Calculated properties

We ran r2SCAN meta-GGA on a Ga atom (bonded to 4 O; 3.22 Å from the defect) at an O vacancy holding one H (charge +1; as H on metal; the missing O was bonded to 1 In and 2 Ga; nearest metals Ga at 1.7 Å, In at 2.1 Å, Ga at 2.3 Å, Ga at 3.2 Å and Ga at 3.4 Å) in amorphous In-Ga oxide (In:Ga = 1:5) (remark: not checked against measurements; a learned potential made the glass; without the cell's charged background, about 0.2 eV higher per unit of positive charge; with the core hole its sign may differ) and found that its initial-state Ga 1s binding-energy shift (relative to its element's mean in the defect-free film) is 0.19 eV and its initial-state Ga 1s binding-energy shift (relative to the same atom without the defect) is 0.05 eV.